Computed values

| Compound | Space group | Case | Theory | Remark | Energy of substitution [eV] |
|---|---|---|---|---|---|
| Cr23C6 | Fm-3m | Fe substituting for Cr (12-fold site), 1 in 23 | LDA | doubtful: it includes the strain energy of another functional's geometry | -0.8 |